Computed values

We ran r2SCAN, without spin-orbit coupling, averaged at 300 K, over all directions on rhombohedral Ca$_{6}$HgI$_{12}$ (R-3) and found that its average hole effective mass is 12.47 mₑ. We ran r2SCAN+rVV10 on orthorhombic W$_{5}$Mo$_{3}$TcSb (Cmcm) and found that its average volume per atom is 16.6 Å^3/atom.